Calculated properties

We ran r2SCAN+U on CoMnO$_{3}$ in No. 148 (300 K) and found that its phonon thermal conductivity is 18 W/m-K, its lattice thermal conductivity without isotope scattering is 18 W/m-K, its lattice contribution to the thermal conductivity with 100 nm grains is 10 W/m-K, its phononic thermal diffusivity is 5.9 mm²/s, its isochoric volumetric heat capacity is 3.13 MJ/(m³ K) and its anharmonic linewidth/frequency (heat-capacity-weighted, %) is 1.0.